* defect chalcopyrite cobalt thiogallate: r2SCAN and PBEsol+U strongest infrared line 329 cm-1, strongest infrared line's intensity 1203 km/mol, total infrared intensity 1904 km/mol, highest polar longitudinal frequency 385 cm-1
* Sr2MgP2 (space group Cmc21), holes: r2SCAN with spin–orbit coupling Seebeck coefficient at 900 K (doping 1e+18 per cm³) 702 μV/K, Seebeck coefficient at 900 K (doping 1e+19 per cm³) 504 μV/K, Seebeck coefficient at 900 K (doping 1e+20 per cm³) 312 μV/K, Seebeck coefficient at 900 K (doping 1e+21 per cm³) 145 μV/K
* ZrGeO4 (space group I41/a): DFT-r2SCAN rms displacement along one axis at 0 K (Zr) 0.031 Å, rms displacement along one axis at 0 K (Ge) 0.033 Å, rms displacement along one axis at 0 K (O) 0.052 Å
* monoclinic SrMgB2O5 (space group P21/c): DFT-r2SCAN energy above hull 0.0 meV/atom, cohesive energy 6.29 eV/atom, density 3.50 g/cm³ [expt.: density 3.499 g/cm³ (calculated from X-ray cell, X-ray diffraction)]
* rhombohedral MgGa2Te4 (space group R-3m), for T = 300 K: r2SCAN+rVV10 median speed (heat carriers along the worst direction) 1.4 km/s, median lifetime (heat carriers along the worst direction) 120 ps
* MgSiO3 (space group Pbca), electrons: r2SCAN with spin–orbit coupling Seebeck coefficient at 900 K (doping 1e+18 per cm³) -532 μV/K, Seebeck coefficient at 900 K (doping 1e+19 per cm³) -336 μV/K, Seebeck coefficient at 900 K (doping 1e+20 per cm³) -153 μV/K
* beta-bismuth triborate (space group P21/c): DFT-r2SCAN strongest infrared line 1355 cm-1, strongest infrared line's intensity 1330 km/mol, total infrared intensity 10347 km/mol, highest polar longitudinal frequency 1453 cm-1
* WMoSe4 (space group P-3m1), at 300 K: r2SCAN+rVV10 median free path (heat carriers) 140 nm, median speed (heat carriers) 2.7 km/s, median lifetime (heat carriers) 44 ps
* cubic promethium oxide, for T = 600 K: DFT-r2SCAN cubic forces at classical thermal displacements percent of harmonic 21, four phonon percent of heat carrying phonons scattering 5, tunnelling percent of conductivity 16
* pyrite-type PtP2 (space group Pa-3), at 300 K: DFT-r2SCAN frequency below which heat is carried (50%) 93 cm-1, frequency below which heat is carried (90%) 153 cm-1
* tetragonal Zn2GeSiAs4 (space group I-42m), free holes: HSE06 with spin–orbit coupling Seebeck coefficient at 600 K (doping 1e+18 per cm³) 239 μV/K, Seebeck coefficient at 600 K (doping 1e+19 per cm³) 335 μV/K, Seebeck coefficient at 600 K (doping 1e+20 per cm³) 179 μV/K, Seebeck coefficient at 600 K (doping 1e+21 per cm³) 73 μV/K
* monoclinic Ru2Sb3P (space group Pm), for T = 600 K: DFT-r2SCAN lattice thermal conductivity 7.1 W/(m K), isotopically pure lattice thermal conductivity 7.2 W/(m K), lattice thermal conductivity in 100 nm grains 5.0 W/(m K), lattice thermal diffusivity 3.5 mm²/s, isochoric heat capacity 2.05 MJ/(m³ K), heat capacity weighted anharmonic linewidth percent of frequency 1.3